Relaxed structures from a DFT study of interstitial H near the interface of amorphous SiO2 on β-Ga2O3(-201)

They can include metastable forms and reference structures, such as a clean host or a free molecule. Learned potentials proposed many of the starting structures, and made any amorphous part.

A periodic cell (Ga60HO156Si33, net moment 1 μB), relaxed in HSE06:
250
Lattice="10.5862 0 0 0.3246 10.5813 0 0 0 27.0751" pbc="T T T"
Ga 4.118 6.846 0.422
Ga 8.038 0.63 0.454
Ga 6.29 9.002 0.604
Ga 10.302 2.893 0.708
Ga 1.779 4.775 0.718
O 9.829 1.109 0.849
O 3.534 5.165 0.841
O 5.812 7.264 1.001
O 8.039 9.453 1.005
O 1.471 3.034 1.128
O 8.979 6.524 1.058
O 2.086 0.338 1.227
O 10.766 8.903 1.29
O 6.974 1.719 1.423
O 3.009 8.028 1.393
O 4.155 2.403 1.511
O 6.315 4.567 1.505
O 5.166 10.132 1.523
O 9.1 3.874 1.585
O 0.84 5.999 1.678
Ga 0.168 0.066 2.334
Ga 5.366 1.216 2.334
Ga 4.605 4.111 2.258
Ga 2.514 2.114 2.437
Ga 7.46 3.322 2.354
Ga 6.604 6.208 2.409
Ga 8.934 8.491 2.381
Ga 3.579 9.61 2.423
Ga 1.442 7.575 2.459
Ga 9.704 5.477 2.553
O 7.32 7.874 3.203
O 0.801 1.548 3.311
O 9.531 10.075 3.307
O 3.001 3.704 3.413
O 5.08 5.713 3.416
O 10.078 7.302 3.421
O 1.713 9.337 3.35
O 3.494 0.752 3.469
O 5.807 2.909 3.481
O 7.977 5.241 3.468
O 6.376 0.132 3.654
O 8.557 2.296 3.67
O 0.162 4.39 3.735
O 4.53 8.562 3.703
O 2.322 6.549 3.788
Ga 8.034 0.638 4.192
Ga 10.248 2.7 4.217
Ga 6.229 9.034 4.182
Ga 1.864 4.834 4.253
Ga 4.039 6.902 4.28
Ga 1.564 9.427 5.246
Ga 3.439 0.934 5.313
Ga 5.617 3.086 5.288
Ga 7.802 5.216 5.31
Ga 9.962 7.322 5.293
O 5.113 1.415 5.888
O 7.304 3.549 5.892
O 9.49 5.652 5.898
O 1.053 7.774 5.865
O 3.232 9.848 5.866
O 0.08 0.041 6.034
O 8.774 8.508 6.027
O 6.046 9.161 6.049
O 7.915 0.72 6.067
O 2.286 2.14 6.099
O 10.121 2.816 6.087
O 4.46 4.253 6.106
O 1.703 4.917 6.114
O 6.611 6.392 6.054
O 3.866 7.027 6.121
Ga 9.415 10.041 7.043
Ga 6.119 0.349 7.11
Ga 0.724 1.563 7.091
Ga 8.319 2.459 7.092
Ga 2.917 3.67 7.128
Ga 10.529 4.549 7.117
Ga 5.076 5.791 7.108
Ga 2.104 6.672 7.099
Ga 7.218 7.93 7.077
Ga 4.266 8.802 7.108
O 9.518 1.226 8.097
O 3.29 5.416 8.131
O 0.552 6.091 8.133
O 5.466 7.555 8.093
O 2.708 8.208 8.114
O 7.63 9.68 8.081
O 4.877 10.356 8.113
O 6.793 1.872 8.179
O 1.121 3.32 8.169
O 8.969 3.957 8.176
O 1.718 0.496 8.341
O 6.11 4.724 8.342
O 8.259 6.828 8.304
O 10.43 8.965 8.272
O 3.936 2.617 8.397
Ga 9.951 7.288 8.825
Ga 7.791 5.158 8.903
Ga 1.537 9.394 8.861
Ga 3.401 0.944 8.971
Ga 5.62 3.061 8.968
Ga 9.364 1.338 9.93
Ga 5.284 7.677 9.947
Ga 7.436 9.825 9.941
Ga 0.969 3.424 10.038
Ga 3.145 5.525 9.977
O 6.999 8.102 10.417
O 9.153 10.256 10.42
O 4.831 5.981 10.481
O 0.421 1.777 10.595
O 2.641 3.885 10.627
O 9.836 7.307 10.684
O 4.202 8.917 10.69
O 1.33 9.416 10.699
O 5.991 0.363 10.829
O 3.161 1.144 10.789
O 5.637 3.241 10.828
O 7.679 5.204 10.784
O 2.05 6.765 10.781
O 10.379 4.575 10.942
O 8.329 2.293 11.263
Ga 7.99 7.039 11.601
Ga 10.232 9.171 11.603
Ga 0.509 6.186 11.685
Ga 2.713 8.372 11.74
Ga 5.751 4.926 11.797
Ga 1.5 0.697 11.903
Ga 6.428 1.842 11.974
Ga 3.552 2.794 12.009
Ga 8.787 4.141 11.978
Ga 4.674 10.453 11.951
O 8.663 8.641 12.468
O 10.391 0.168 12.641
O 6.382 6.472 12.637
O 2.95 10.004 12.686
O 4.769 1.588 12.783
O 4.21 4.416 12.834
O 0.696 7.856 12.837
Ga 9.132 1.411 12.897
O 1.938 2.308 12.93
O 8.968 5.946 12.948
O 1.421 5.165 13.029
O 3.657 7.288 13.017
O 6.975 3.686 13.174
O 5.703 9.376 13.186
O 7.495 0.746 13.34
O 9.692 3.101 13.343
Ga 7.482 9.516 13.515
Ga 3.104 5.679 13.563
Ga 0.846 3.538 13.726
Ga 5.394 7.639 13.715
Si 8.398 6.577 14.408
Si 0.541 7.879 14.463
O 7.382 7.858 14.525
Si 6.973 3.874 14.82
O 9.762 7.218 15.043
O 0.841 9.379 14.953
O 1.648 6.871 15.077
O 7.778 5.26 15.16
O 0.751 4.18 15.445
O 4.833 7.25 15.406
O 7.635 2.56 15.525
O 5.487 3.975 15.504
O 9.237 0.4 15.635
O 3.136 5.163 15.653
Si 1.496 5.496 15.939
Si 0.466 10.447 16.091
O 1.13 1.148 16.294
Si 8.08 1.28 16.387
O 3.223 2.803 16.448
Si 4.169 4.105 16.404
Si 4.844 8.046 16.758
O 3.893 9.383 16.835
O 6.834 0.372 16.9
O 6.365 8.498 17.155
Si 2.096 2.011 17.292
O 0.929 5.921 17.369
O 0.489 9.574 17.44
O 8.87 1.743 17.71
O 4.483 4.591 17.929
O 4.239 7.163 18
Si 6.725 9.814 18.001
O 2.989 1.058 18.216
O 8.046 4.163 18.195
O 1.267 2.946 18.334
Si 3.786 10.118 18.282
Si 10.747 6.273 18.744
O 9.126 6.428 18.716
Si 4.853 5.923 18.804
O 6.451 6.152 18.849
O 5.336 10.148 18.827
Si 8.409 2.745 18.86
Si 0.976 9.211 18.93
O 7.964 9.552 19.024
Si 7.877 5.482 19.115
O 2.564 9.445 19.138
O 0.735 7.662 19.282
O 7.045 2.213 19.565
Si 0.586 3.457 19.716
O 0.525 5.068 19.74
O 10.532 10.089 19.842
O 9.676 2.856 19.852
O 4.273 5.899 20.325
Si 8.98 9.808 20.262
O 7.877 4.99 20.66
Si 6.928 1.565 21.049
O 8.091 0.467 21.113
O 1.356 3.066 21.061
O 5.473 0.891 21.273
O 9.058 8.573 21.311
O 3.28 10.297 21.691
Si 4.36 5.571 21.916
Si 7.272 4.356 22.022
Si 4.098 0.837 22.112
O 3.509 2.314 22.141
O 7.296 2.741 22.088
O 5.704 4.721 22.166
Si 2.293 3.343 22.333
O 2.998 4.8 22.342
O 0.846 8.813 22.517
Si 9.784 8.669 22.761
Si 2.13 9.781 22.778
O 4.508 6.85 22.933
O 8.2 4.931 23.198
O 1.223 0.58 23.33
O 9.233 9.996 23.519
O 9.304 7.341 23.551
O 4.507 0.522 23.652
O 1.442 3.091 23.71
O 3.069 9.132 23.94
Si 8.282 6.224 24.157
O 6.747 6.721 24.308
Si 0.908 1.722 24.409
Si 5.196 7.091 24.385
O 5.51 8.808 24.609
Si 4.286 9.954 24.6
O 9.921 1.568 24.736
Si 8.983 0.222 24.927
H 6.092 8.921 25.462
O 8.749 5.805 25.613
O 4.307 6.755 25.639
O 7.678 0.704 25.71
O 1.674 1.447 25.817
O 9.901 9.659 25.916
O 4.036 10.468 26.086
O 0.245 7.23 26.319
O 1.77 9.403 26.303
Si 2.217 0.182 26.693
O 0.152 4.628 26.715
Si 0.36 8.775 26.732
Si 9.818 6.029 26.801

A periodic cell (Ga60HO156Si33, charge -1), relaxed in HSE06:
250
Lattice="10.5862 0 0 0.3246 10.5813 0 0 0 27.0751" pbc="T T T"
Ga 4.169 6.884 0.364
Ga 8.071 0.625 0.479
Ga 6.336 9.024 0.532
Ga 10.333 2.889 0.692
Ga 1.802 4.796 0.691
O 3.558 5.201 0.808
O 9.868 1.104 0.881
O 8.974 6.475 1.047
O 1.509 3.041 1.085
O 5.824 7.311 1.052
O 8.063 9.488 1.114
O 2.138 0.328 1.206
O 10.768 8.884 1.322
O 7.013 1.732 1.448
O 3.046 8.031 1.401
O 4.192 2.418 1.501
O 6.336 4.584 1.502
O 5.229 10.128 1.549
O 9.14 3.85 1.607
O 0.876 5.989 1.703
Ga 4.623 4.133 2.235
Ga 0.203 0.07 2.337
Ga 5.398 1.219 2.32
Ga 2.545 2.119 2.4
Ga 7.479 3.342 2.358
Ga 6.617 6.234 2.4
Ga 1.476 7.588 2.436
Ga 8.946 8.534 2.45
Ga 3.626 9.617 2.389
Ga 9.725 5.481 2.536
O 0.834 1.568 3.303
O 7.352 7.868 3.275
O 3.012 3.724 3.384
O 5.102 5.719 3.428
O 10.083 7.301 3.428
O 1.733 9.35 3.35
O 9.588 10.094 3.376
O 3.513 0.769 3.461
O 5.823 2.926 3.481
O 7.991 5.237 3.462
O 6.393 0.16 3.69
O 8.57 2.318 3.702
O 4.532 8.591 3.729
O 0.17 4.41 3.755
O 2.331 6.578 3.805
Ga 8.057 0.656 4.202
Ga 10.273 2.71 4.205
Ga 1.881 4.853 4.23
Ga 6.238 9.054 4.171
Ga 4.057 6.917 4.267
Ga 1.576 9.432 5.232
Ga 3.452 0.942 5.295
Ga 5.629 3.092 5.279
Ga 7.811 5.22 5.296
Ga 9.973 7.323 5.29
O 5.115 1.431 5.904
O 7.308 3.562 5.909
O 9.491 5.662 5.913
O 1.057 7.789 5.879
O 3.235 9.866 5.879
O 0.098 0.042 6.048
O 8.792 8.509 6.047
O 7.926 0.728 6.084
O 2.301 2.144 6.101
O 10.137 2.82 6.088
O 4.473 4.256 6.109
O 1.717 4.925 6.106
O 6.628 6.392 6.066
O 3.879 7.036 6.12
O 6.056 9.172 6.056
Ga 9.43 10.045 7.045
Ga 6.13 0.353 7.106
Ga 0.738 1.567 7.084
Ga 8.332 2.464 7.089
Ga 2.928 3.676 7.117
Ga 10.543 4.552 7.105
Ga 5.087 5.797 7.1
Ga 2.117 6.679 7.087
Ga 7.229 7.936 7.073
Ga 4.279 8.81 7.098
O 9.53 1.231 8.101
O 3.298 5.422 8.128
O 0.566 6.093 8.134
O 5.475 7.561 8.094
O 2.722 8.211 8.118
O 7.638 9.684 8.088
O 4.891 10.359 8.124
O 6.806 1.875 8.191
O 1.131 3.325 8.167
O 8.984 3.959 8.183
O 8.263 6.837 8.318
O 10.436 8.973 8.29
O 1.724 0.505 8.353
O 3.94 2.627 8.403
O 6.113 4.733 8.351
Ga 9.961 7.289 8.819
Ga 7.8 5.16 8.894
Ga 1.55 9.398 8.858
Ga 3.411 0.95 8.966
Ga 5.627 3.065 8.963
Ga 9.365 1.341 9.926
Ga 5.285 7.683 9.941
Ga 7.434 9.832 9.939
Ga 0.97 3.427 10.029
Ga 3.146 5.529 9.968
O 6.996 8.112 10.431
O 9.149 10.264 10.434
O 4.827 5.99 10.485
O 0.418 1.785 10.601
O 2.638 3.893 10.628
O 9.838 7.308 10.684
O 4.206 8.92 10.695
O 1.335 9.42 10.701
O 5.991 0.367 10.837
O 3.163 1.148 10.789
O 5.631 3.243 10.828
O 7.678 5.204 10.781
O 2.053 6.769 10.78
O 10.382 4.577 10.941
O 8.328 2.297 11.26
Ga 7.993 7.037 11.597
Ga 10.234 9.171 11.6
Ga 0.514 6.187 11.68
Ga 2.716 8.374 11.74
Ga 5.748 4.929 11.79
Ga 1.502 0.698 11.899
Ga 6.425 1.85 11.979
Ga 3.553 2.796 12.002
Ga 8.788 4.141 11.97
Ga 4.677 10.456 11.952
O 8.67 8.635 12.475
O 10.394 0.168 12.642
O 6.382 6.468 12.64
O 2.952 10.007 12.688
O 4.765 1.59 12.787
O 4.209 4.418 12.83
O 0.691 7.85 12.837
Ga 9.13 1.409 12.887
O 1.94 2.309 12.929
O 8.959 5.937 12.948
O 1.421 5.166 13.028
O 3.654 7.288 13.019
O 6.964 3.67 13.172
O 5.702 9.376 13.191
O 7.496 0.742 13.336
O 9.688 3.099 13.338
Ga 7.483 9.512 13.513
Ga 3.104 5.677 13.566
Ga 0.843 3.537 13.719
Ga 5.392 7.637 13.717
Si 8.383 6.562 14.406
Si 0.526 7.87 14.462
O 7.376 7.851 14.526
Si 6.953 3.857 14.818
O 0.81 9.374 14.948
O 9.752 7.197 15.041
O 1.639 6.872 15.081
O 7.754 5.247 15.155
O 0.732 4.18 15.435
O 4.824 7.244 15.403
O 7.614 2.543 15.524
O 5.461 3.947 15.493
O 9.202 0.38 15.646
O 3.122 5.149 15.635
Si 1.483 5.49 15.933
Si 0.434 10.433 16.096
O 1.093 1.137 16.296
Si 8.043 1.26 16.394
O 3.179 2.795 16.448
Si 4.144 4.085 16.397
Si 4.824 8.032 16.762
O 3.873 9.369 16.838
O 6.789 0.355 16.895
O 6.341 8.486 17.169
Si 2.058 1.998 17.3
O 0.923 5.906 17.366
O 0.467 9.547 17.434
O 8.814 1.715 17.726
O 4.463 4.572 17.913
O 4.207 7.138 17.985
Si 6.695 9.805 18.015
O 2.959 1.04 18.209
O 7.976 4.127 18.18
O 1.224 2.919 18.345
Si 3.757 10.101 18.289
Si 10.717 6.249 18.732
O 9.096 6.388 18.67
Si 4.828 5.902 18.798
O 6.425 6.144 18.822
O 5.305 10.139 18.836
Si 8.34 2.72 18.873
Si 0.945 9.188 18.931
O 7.935 9.553 19.033
Si 7.841 5.457 19.095
O 2.534 9.422 19.132
O 0.693 7.64 19.274
O 6.984 2.186 19.59
Si 0.53 3.435 19.726
O 0.486 5.047 19.728
O 9.617 2.847 19.843
O 10.505 10.072 19.83
O 4.25 5.867 20.304
Si 8.957 9.805 20.275
O 7.855 4.972 20.635
O 8.106 0.482 21.112
Si 6.909 1.545 21.091
O 1.259 3.049 21.084
O 9.018 8.581 21.329
O 5.491 0.824 21.368
O 3.286 10.246 21.695
Si 4.339 5.539 21.907
O 3.483 2.293 21.964
Si 7.26 4.35 22.015
Si 4.066 0.818 22.14
O 7.306 2.735 22.1
O 5.686 4.678 22.122
Si 2.283 3.305 22.297
O 2.97 4.761 22.289
O 0.812 8.809 22.483
Si 9.764 8.681 22.776
Si 2.092 9.787 22.768
O 4.456 6.79 22.91
O 1.137 0.618 23.191
O 8.208 4.943 23.161
O 9.248 10.017 23.549
O 9.295 7.35 23.562
O 4.308 0.65 23.726
O 1.514 3.06 23.72
O 2.927 9.205 24.007
Si 8.247 6.235 24.136
O 5.445 8.843 24.186
O 6.722 6.697 24.253
Si 5.208 7.239 24.304
Si 0.959 1.68 24.38
Si 4.306 9.891 24.559
O 9.986 1.563 24.787
Si 9.005 0.243 24.958
O 8.727 5.779 25.585
O 4.354 6.902 25.611
O 7.738 0.798 25.75
O 1.77 1.346 25.747
O 9.873 9.661 25.96
H 6.454 9.172 26.104
O 4.081 10.3 26.106
O 10.795 7.22 26.327
O 1.75 9.354 26.348
Si 2.279 0.097 26.667
O 0.153 4.628 26.712
Si 9.785 6.008 26.773
Si 0.332 8.759 26.755

A periodic cell (Ga60HO156Si33, charge -1), relaxed in HSE06:
250
Lattice="10.5862 0 0 0.3246 10.5813 0 0 0 27.0751" pbc="T T T"
Ga 4.099 6.815 0.332
Ga 8.043 0.6 0.378
Ga 10.123 2.841 0.457
Ga 1.706 4.774 0.693
O 3.478 5.167 0.867
O 5.817 7.182 0.926
O 8.057 9.394 0.9
O 9.726 1.039 1.088
O 1.298 3.044 1.084
O 9.009 6.607 1.075
O 2.107 0.376 1.197
Ga 6.385 8.849 1.325
O 10.781 8.898 1.308
O 6.928 1.652 1.384
O 3.05 8.001 1.417
O 4.089 2.407 1.463
O 6.291 4.492 1.483
O 5.141 10.121 1.509
O 9.128 3.874 1.649
O 0.863 5.976 1.795
Ga 4.539 4.099 2.214
Ga 5.3 1.242 2.311
Ga 2.41 2.125 2.336
Ga 7.471 3.238 2.257
Ga 9.033 8.434 2.273
Ga 0.081 0.084 2.397
Ga 6.572 6.114 2.36
Ga 3.52 9.646 2.396
Ga 9.71 5.457 2.535
Ga 1.487 7.567 2.454
O 7.179 8.022 2.987
O 3.479 0.769 3.436
O 0.806 1.522 3.385
O 5.764 2.886 3.447
O 2.941 3.696 3.371
O 5.061 5.697 3.402
O 10.032 7.293 3.447
O 1.702 9.338 3.35
O 9.494 9.988 3.377
O 7.952 5.372 3.472
O 6.34 0.129 3.642
O 8.503 2.281 3.685
O 4.519 8.574 3.69
O 10.691 4.416 3.82
O 2.313 6.578 3.851
Ga 8.01 0.606 4.177
Ga 10.21 2.703 4.175
Ga 1.833 4.845 4.22
Ga 4.044 6.904 4.269
Ga 6.178 9.073 4.252
Ga 5.598 3.077 5.25
Ga 1.546 9.42 5.239
Ga 3.408 0.946 5.27
Ga 7.779 5.228 5.297
Ga 9.932 7.323 5.292
O 5.083 1.414 5.88
O 7.274 3.562 5.879
O 9.447 5.668 5.941
O 1.016 7.784 5.89
O 3.215 9.856 5.859
O 0.059 0.026 6.045
O 8.732 8.5 6.04
O 7.88 0.711 6.065
O 2.271 2.135 6.103
O 10.088 2.805 6.078
O 4.451 4.248 6.093
O 1.691 4.917 6.107
O 6.589 6.41 6.052
O 3.861 7.038 6.121
O 6.02 9.167 6.085
Ga 9.388 10.038 7.039
Ga 6.093 0.365 7.118
Ga 0.699 1.561 7.07
Ga 8.303 2.459 7.065
Ga 2.901 3.67 7.104
Ga 10.513 4.54 7.097
Ga 5.058 5.789 7.096
Ga 2.085 6.666 7.081
Ga 7.199 7.924 7.107
Ga 4.235 8.808 7.116
O 9.49 1.218 8.092
O 3.281 5.417 8.123
O 0.543 6.077 8.139
O 5.448 7.558 8.103
O 2.684 8.205 8.113
O 7.603 9.683 8.093
O 4.853 10.361 8.122
O 6.773 1.881 8.173
O 1.1 3.314 8.16
O 8.952 3.944 8.177
O 1.689 0.497 8.341
O 6.092 4.73 8.342
O 8.238 6.825 8.329
O 10.398 8.961 8.283
O 3.914 2.626 8.395
Ga 9.941 7.274 8.82
Ga 7.779 5.144 8.901
Ga 1.511 9.393 8.852
Ga 3.371 0.952 8.96
Ga 5.598 3.066 8.96
Ga 9.348 1.335 9.92
Ga 7.425 9.819 9.948
Ga 0.952 3.419 10.023
Ga 3.131 5.519 9.966
Ga 5.274 7.668 9.953
O 6.986 8.098 10.432
O 9.14 10.256 10.431
O 4.815 5.973 10.485
O 0.402 1.775 10.593
O 2.623 3.881 10.621
O 9.828 7.299 10.684
O 4.195 8.907 10.7
O 1.321 9.412 10.695
O 5.98 0.356 10.837
O 3.147 1.14 10.784
O 5.619 3.234 10.826
O 7.665 5.192 10.785
O 2.044 6.759 10.78
O 10.366 4.567 10.938
O 8.315 2.285 11.262
Ga 7.984 7.027 11.601
Ga 10.225 9.163 11.599
Ga 0.502 6.175 11.68
Ga 2.703 8.363 11.742
Ga 5.738 4.918 11.796
Ga 1.491 0.689 11.893
Ga 6.417 1.838 11.977
Ga 3.542 2.787 11.999
Ga 8.776 4.13 11.975
Ga 4.667 10.443 11.952
O 8.661 8.63 12.469
O 10.386 0.157 12.641
O 6.374 6.46 12.638
O 2.941 9.998 12.684
O 4.756 1.581 12.781
O 4.199 4.407 12.833
O 0.695 7.842 12.833
Ga 9.124 1.398 12.893
O 1.931 2.296 12.922
O 8.962 5.934 12.945
O 1.415 5.151 13.02
O 3.649 7.28 13.026
O 6.971 3.669 13.176
O 5.697 9.365 13.193
O 7.488 0.734 13.338
O 9.685 3.089 13.338
Ga 7.478 9.503 13.517
Ga 3.094 5.67 13.57
Ga 0.841 3.525 13.718
Ga 5.389 7.625 13.721
Si 8.399 6.561 14.409
O 7.385 7.843 14.523
Si 0.545 7.859 14.46
Si 6.979 3.854 14.824
O 0.852 9.356 14.949
O 9.765 7.2 15.04
O 1.649 6.843 15.068
O 7.787 5.24 15.158
O 0.756 4.16 15.437
O 4.855 7.221 15.414
O 7.639 2.537 15.525
O 5.495 3.965 15.504
O 9.253 0.383 15.62
O 3.14 5.146 15.659
Si 1.499 5.472 15.943
Si 0.48 10.428 16.086
O 1.153 1.122 16.272
Si 8.103 1.26 16.39
O 3.243 2.78 16.427
Si 4.179 4.09 16.41
Si 4.879 8.014 16.771
O 3.923 9.348 16.833
O 6.868 0.343 16.911
O 6.4 8.471 17.162
Si 2.118 1.985 17.274
O 0.922 5.9 17.363
O 0.502 9.557 17.434
O 8.916 1.729 17.693
O 4.492 4.569 17.933
O 4.277 7.132 18.01
Si 6.757 9.786 18.017
O 3.015 1.031 18.191
O 8.063 4.116 18.226
O 1.288 2.927 18.3
Si 3.809 10.09 18.278
O 9.139 6.382 18.742
Si 4.873 5.89 18.832
Si 10.76 6.24 18.756
O 5.358 10.12 18.82
Si 8.45 2.696 18.875
O 6.474 6.1 18.872
Si 0.992 9.188 18.928
O 7.988 9.525 19.046
O 2.58 9.423 19.121
Si 7.896 5.43 19.158
O 0.754 7.636 19.267
O 7.104 2.118 19.567
Si 0.633 3.419 19.707
O 0.562 5.032 19.734
O 10.553 10.064 19.838
O 9.726 2.811 19.851
O 4.287 5.874 20.338
Si 9.013 9.757 20.293
O 7.913 4.933 20.695
O 1.44 3.009 21.011
Si 6.953 1.49 21.063
O 8.128 0.402 21.162
O 5.505 0.808 21.249
O 9.122 8.498 21.298
O 3.357 10.173 21.695
Si 4.383 5.556 21.947
Si 4.149 0.736 22.132
O 3.551 2.218 22.13
O 7.291 2.679 22.087
Si 7.285 4.295 22.057
O 5.726 4.689 22.155
Si 2.355 3.269 22.313
O 3.042 4.729 22.327
O 0.889 8.741 22.54
Si 9.832 8.543 22.769
Si 2.187 9.714 22.797
O 4.491 6.833 22.936
O 1.278 0.56 23.208
O 8.221 4.811 23.248
O 9.363 7.176 23.488
O 4.589 0.441 23.649
O 9.208 9.794 23.581
O 1.466 3.045 23.663
O 3.066 9.151 24.023
Si 8.259 6.161 24.141
O 6.739 6.661 24.168
Si 0.867 1.668 24.291
O 9.852 1.523 24.365
Si 5.219 7.148 24.395
Si 4.394 9.877 24.646
O 5.495 8.727 24.709
Si 8.968 0.234 24.839
O 7.668 0.69 25.644
O 4.322 6.606 25.601
O 8.648 5.848 25.653
O 1.525 1.358 25.752
O 10.07 9.962 25.982
O 4.058 10.561 26.067
H 9.403 2.755 26.191
O 10.661 7.429 26.216
O 1.872 9.336 26.385
Si 2.237 0.193 26.648
O 0.243 4.919 26.637
Si 9.789 6.16 26.743
Si 0.382 8.893 26.737
